Simulation summary

r²SCAN+rVV10 gives RbK2PuI6 [R3, No. 146] a magnetic moment of 0.50 Bohr magnetons per atom.
r²SCAN+U predicts that Zn2Mn3O8 [Pmn2_1, No. 31] has a magnetic moment of 0.69 Bohr magnetons per atom.
r²SCAN+U gives wolframite-type FeVO4 a magnetic moment of 0.00 Bohr magnetons per atom.
r2SCAN predicts that La3GdHf4O14 [R-3m, No. 166] has a magnetic moment of 0.32 Bohr magnetons per atom.